First-principles data

DFT (PBEsol) run on Pt (R-3m), +2% biaxial strain in the (0001) plane, other dimensions held finished: theoretical energy gap = 0.00 eV [lab value: unstrained Pt (phase not stated): band gap = 0 eV (a metal, no gap)]
GW (G₀W₀@PBEsol) run on Ge2Bi2Se5, sheet, +1% biaxial strain in its plane (remark: doubtful: the cell may not be fully relaxed) finished: theoretical energy gap = 0.83 eV